Calculated properties

- Cu2MnP (space group I4_1/amd, #141): PBE largest spin moment on one atom 2.960 μB
- Cr2GeO4F2 (space group Pnma, #62), at the lattice parameters of V2GeO4F2: r2SCAN+rVV10 largest spin moment on one atom 2.394 μB
- TaVO4 (space group P-4m2, #115): PBE largest spin moment on one atom 1.833 μB
- PbFe7O12 (space group C2/m, #12): r2SCAN largest spin moment on one atom 4.040 μB